Relaxed structures from a DFT study of the gas-phase protolysis Sn(CH3)3(OH) + H2O → Sn(CH3)2(OH)2 + CH4

They can include metastable forms and fragments. Learned potentials proposed many of the starting structures.

The reactants' complex (3 C, 12 H, 2 O and 1 Sn atoms, singlet), relaxed in ωB97X-D3(BJ):
18
pbc="F F F"
Sn 0.402 -0.171 0.02
C 0.499 1.851 0.648
H -0.519 2.265 0.653
H 1.126 2.439 -0.038
H 0.924 1.925 1.661
C 2.318 -0.986 -0.43
H 2.214 -1.996 -0.852
H 2.847 -0.353 -1.158
H 2.933 -1.05 0.48
C -0.794 -1.43 1.228
H -0.364 -1.535 2.235
H -0.872 -2.427 0.771
H -1.797 -0.99 1.309
O -0.584 -0.18 -1.729
H -0.06 0.116 -2.48
O -2.668 1.118 -0.505
H -2.075 0.692 -1.159
H -3.53 0.714 -0.655
